MACE-MPA-0+D3(BJ) (machine-learned potential) gives YHOSe (P21/m) (under biaxial strain of -4.5% in the (001) plane) a V/N of 16 Å³ per atom.
PET-MAD-S 1.6 (machine-learned potential) predicts that TaNbMo10 (C2/m) has a transverse wave speed cT in a polycrystalline solid of 2.935 km s⁻¹ and an elastic Debye temperature θD of 385.8 K.